First-principles data

- CsSm2CuSe4 [Cmcm]: r²SCAN+rVV10 electron density of states mass 0.77 m_e, effective density of conduction states at 300 K 1.7e+19 per cm³, distance to the next conduction band 0.00 eV, hole mass 1.1 m_e, hole density of states mass 1.2 m_e, effective density of valence states at 300 K 3.1e+19 per cm³
- GeWF6 [R-3]: r²SCAN+U electron density of states mass 22 m_e, effective density of conduction states at 300 K 2.6e+21 per cm³, distance to the next conduction band of its spin 0.99 eV, hole mass 8.9 m_e, hole density of states mass 10 m_e, effective density of valence states at 300 K 8.4e+20 per cm³
- TlAuPSe2S [C2/m]: r²SCAN+rVV10 electron density of states mass 0.59 m_e, effective density of conduction states at 300 K 1.1e+19 per cm³, distance to the next conduction band 0.31 eV, hole mass 0.86 m_e, hole density of states mass 1.4 m_e, effective density of valence states at 300 K 4e+19 per cm³
- AgGaTeSe [I212121]: r²SCAN+rVV10 electron density of states mass 0.095 m_e, effective density of conduction states at 300 K 7.3e+17 per cm³, distance to the next conduction band 1.60 eV, hole mass 0.58 m_e, hole density of states mass 0.80 m_e, effective density of valence states at 300 K 1.8e+19 per cm³
- ordered PtSe0.25S0.75 [P-4m2]: DFT (r2SCAN) electron density of states mass 0.97 m_e, effective density of conduction states at 300 K 2.4e+19 per cm³, distance to the next conduction band 0.64 eV, hole mass 0.88 m_e, hole density of states mass 3.5 m_e, effective density of valence states at 300 K 1.7e+20 per cm³
- Sm4Si2O7S3 [I41/amd]: DFT (r2SCAN) electron density of states mass 2.5 m_e, effective density of conduction states at 300 K 9.8e+19 per cm³, distance to the next conduction band 0.12 eV, hole mass 11 m_e, hole density of states mass 8.9 m_e, effective density of valence states at 300 K 6.6e+20 per cm³
- Rb2K2ZnSb2 [R-3m]: r²SCAN+rVV10 electron density of states mass 0.26 m_e, effective density of conduction states at 300 K 3.3e+18 per cm³, distance to the next conduction band 1.31 eV, hole mass 2.8 m_e, hole density of states mass 6.5 m_e, effective density of valence states at 300 K 4.1e+20 per cm³
- Ba3SrRu2O9 [P-3m1]: DFT (r2SCAN) electron density of states mass 5.1 m_e, effective density of conduction states at 300 K 2.9e+20 per cm³, distance to the next conduction band of its spin 0.19 eV, hole mass 3.6 m_e, hole density of states mass 8.2 m_e, effective density of valence states at 300 K 5.9e+20 per cm³